r²SCAN+SOC predicts that the NZr2 (001) surface (space group I4_1/amd) (7.1 Å thin film) has a WF of 3.3 eV.